{"compound": "Ca2MgPd2", "space_group": "Immm", "method": "HSE", "remark": "not checked against measurements", "product of bulk resistivity and electron mean free path for current along a, with constant mean free path [×10⁻¹⁶ Ω m²]": 12.6, "ρλ along the b axis at constant λ [×10⁻¹⁶ Ω m²]": 14.3, "c-axis ρ₀λ figure of merit in the constant-mean-free-path approximation [×10⁻¹⁶ Ω m²]": 16.5, "product of bulk resistivity and electron mean free path, averaged over current directions, with constant mean free path [×10⁻¹⁶ Ω m²]": 14.3}